tetragonal Ra<sub>2</sub>RhH<sub>4</sub> [I4/mmm, tetragonal] by DFT (PBEsol) => formation energy -0.49 eV atom⁻¹
orthorhombic TaW<sub>3</sub>B<sub>4</sub> [Pmm2, orthorhombic] by DFT (PBEsol) => maximum-to-minimum directional resistivity ratio 1.40, phonon-limited electrical resistivity at 300 K in the lowest-resistivity direction 11.16 μΩ cm, electrical resistivity of a square nanowire 8 nm wide at 300 K 20.3 μΩ cm, τ<sub>Drude</sub>(300 K) 9.6 fs, plasma frequency (PBEsol) 6.28 eV, Ziman resistivity ρ<sub>e</sub>-ph at T = 77 K 1.61 μΩ cm
orthorhombic LiBiO<sub>2</sub> [Pmn2<sub>1</sub>, orthorhombic] by r2SCAN meta-GGA => mass density 7.05 g/cm³, energy above the convex hull of competing phases 48 meV per atom, energy of cohesion 3.94 eV atom⁻¹
3R-AgScO<sub>2</sub> by r2SCAN meta-GGA => mass density 5.57 g/cm³, energy above the convex hull of competing phases -32 meV per atom, energy of cohesion 5.64 eV atom⁻¹
hexagonal Zr<sub>5</sub>Pb<sub>3</sub>As [P6<sub>3</sub>/mcm, hexagonal] by PBEsol, Reuss's bound at 300 K => bulk modulus in the Reuss approximation at 300 K calculated with the PBEsol functional 107.4 GPa
orthorhombic Ac<sub>2</sub>RuZn [Amm2, orthorhombic] by r2SCAN meta-GGA => V/N 28.2 A^3/atom
orthorhombic Pb<sub>4</sub>OSe<sub>3</sub> [Pmmn, orthorhombic] by r2SCAN meta-GGA => V/N 28.1 A^3/atom
hexagonal Na<sub>3</sub>H(CN<sub>2</sub>) [P6<sub>3</sub>/mmc, hexagonal] by HSE06 hybrid DFT => theoretical E<sub>g</sub> 4.08 eV
LaSiH [Cmcm] by DFT (PBEsol) => electrical resistivity of a square nanowire 8 nm wide at 300 K 34.1 μΩ cm
cubic LiPb<sub>3</sub> [Pm-3m, cubic] by linear response in PBEsol, with spin-orbit coupling => λ<sub>ep</sub> including spin-orbit effects 1.34
NaLiS2 [P63/mmc] by HSE06 hybrid DFT => theoretical minimum vertical gap between the valence and conduction bands 1.99 eV
AlCl₃O₃ [P6₃/m] by r2SCAN+D4 => magnetic moment per atom 0.00 μB per atom